formula & case & theory & remark & ²H quadrupole coupling constant C_Q [MHz] & EFG tensor asymmetry \\
\hline
amorphous phase of In-Ga-Zn-O with 1:2:1 cation stoichiometry & H atom (neighbours Zn at 1.65 Å (which has 3 O), Ga at 1.81 Å (5 O); nearest O at 2.43 and 2.70 Å) at interstitial H (charge -1; as H on metal; nearest metals Zn at 1.6 Å, Ga at 1.8 Å, Ga at 2.6 Å, Ga at 3.2 Å and In at 3.2 Å) & r2SCAN & such values missed their lab check, which had only other elements; a learned potential made the glass; usually not the lowest form at this charge; includes a lasting rearrangement of the glass & 0.066 & 0.21 \\
amorphous In-Ga-Zn oxide (In:Ga:Zn = 1:4:1) & H atom (neighbours Ga at 1.58 Å (which has 4 O), Ga at 1.92 Å (5 O); nearest O at 2.30 and 2.50 Å) at an O vacancy holding one H (charge -1; as H on metal; the missing O was bonded to 2 Ga; nearest metals Ga at 1.9 Å, Ga at 2.3 Å, Zn at 2.6 Å, Ga at 2.9 Å and Zn at 3.0 Å) & HSE06 on r2SCAN geometries & such values missed their lab check, which had only other elements; a learned potential made the glass; metals trap two of the electrons, and in HSE06 such forms are almost never as stable as charge +1 & 0.090 & 0.15 \\
non-crystalline In-Zn oxide of metal composition In:Zn = 5:1 & H atom (of a hydroxyl; nearest O at 0.983 and 1.95 Å; its O has In at 2.15 Å (which has 5 O), In at 2.23 Å (5 O), In at 2.44 Å (6 O)) at interstitial H (charge +1; as a hydroxyl; nearest metals In at 2.6 Å, In at 2.8 Å, In at 2.9 Å, In at 2.9 Å and In at 3.1 Å) & LAK on r2SCAN geometries & such values missed their lab check, which had only other elements; a learned potential made the glass & 0.243 & 0.04 \\
amorphous Ga-Zn oxide (Ga:Zn = 1:1) & H atom (neighbours Zn at 1.66 Å (which has 4 O), Zn at 1.69 Å (4 O); nearest O at 2.58 and 2.69 Å) at interstitial H (charge -1; as H on metal; nearest metals Zn at 1.7 Å, Zn at 1.7 Å, Ga at 3.1 Å, Ga at 3.2 Å and Ga at 3.4 Å) & LAK on r2SCAN geometries & such values missed their lab check, which had only other elements; a learned potential made the glass; usually not the lowest form at this charge & 0.083 & 0.15 \\
amorphous phase of In-Ga-Zn-O with 2:1:2 cation stoichiometry & H atom (of a hydroxyl; nearest O at 1.008 and 1.64 Å; its O has In at 2.10 Å (which has 5 O), In at 2.20 Å (6 O)) at interstitial H (charge +1; as a hydroxyl; nearest metals Zn at 2.5 Å, In at 2.6 Å, In at 2.7 Å, Zn at 2.9 Å and In at 3.1 Å) & HSE06 on r2SCAN geometries & such values missed their lab check, which had only other elements; a learned potential made the glass & 0.175 & 0.11 \\
amorphous In-Ga-Zn oxide (In:Ga:Zn = 4:1:1) & H atom (neighbours Ga at 1.59 Å (which has 3 O), In at 2.40 Å (5 O); nearest O at 2.50 and 2.75 Å) at an O vacancy holding one H (charge +1; as H on metal; the missing O was bonded to 2 In and 1 Ga; nearest metals Ga at 1.7 Å, In at 2.4 Å, In at 2.6 Å, In at 3.3 Å and In at 3.6 Å) & LAK on r2SCAN geometries & such values missed their lab check, which had only other elements; a learned potential made the glass & 0.071 & 0.15 \\
amorphous In-Ga-Zn oxide (In:Ga:Zn = 1:3:2) & H atom (of a hydroxyl; nearest O at 0.970 and 1.96 Å; its O has Zn at 2.05 Å (which has 4 O), Zn at 2.15 Å (4 O), In at 2.30 Å (5 O)) at interstitial H (charge -1; as a hydroxyl; nearest metals Zn at 2.6 Å, Zn at 2.7 Å, Ga at 2.7 Å, In at 2.8 Å and Ga at 2.9 Å) & r2SCAN & such values missed their lab check, which had only other elements; a learned potential made the glass; metals trap two of the electrons, and in HSE06 such forms are almost never as stable as charge +1 & 0.279 & 0.06 \\
non-crystalline Ga-Zn oxide of metal composition Ga:Zn = 1:5 & H atom (of a hydroxyl; nearest O at 0.993 and 1.83 Å; its O has Ga at 1.93 Å (which has 4 O), Zn at 2.13 Å (4 O), Zn at 2.19 Å (4 O)) at interstitial H (charge +1; as a hydroxyl; nearest metals Zn at 2.4 Å, Ga at 2.5 Å, Zn at 2.6 Å, Ga at 2.6 Å and Zn at 2.8 Å) & LAK on r2SCAN geometries & such values missed their lab check, which had only other elements; a learned potential made the glass & 0.214 & 0.04 \\
non-crystalline Ga-Zn oxide of metal composition Ga:Zn = 5:1 & H atom (neighbours Ga at 1.69 Å (which has 4 O), Ga at 1.87 Å (3 O); nearest O at 2.54 and 2.59 Å) at an O vacancy holding two H (charge 0; as two H on metals; the missing O was bonded to 2 Ga and 1 Zn; nearest metals Ga at 1.7 Å, Ga at 1.9 Å, Zn at 2.0 Å, Ga at 3.0 Å and Ga at 3.2 Å) & r2SCAN & such values missed their lab check, which had only other elements; a learned potential made the glass & 0.057 & 0.20 \\
non-crystalline In-Ga oxide of metal composition In:Ga = 2:1 & H atom (neighbours Ga at 1.67 Å (which has 4 O), In at 2.06 Å (5 O); nearest O at 2.55 and 2.74 Å; H at 2.26 Å) at an O vacancy holding two H (charge 0; as two H on metals; the missing O was bonded to 1 In and 2 Ga; nearest metals Ga at 1.9 Å, Ga at 2.0 Å, In at 2.5 Å, In at 3.1 Å and In at 3.3 Å) & LAK on r2SCAN geometries & such values missed their lab check, which had only other elements; a learned potential made the glass & 0.075 & 0.07 \\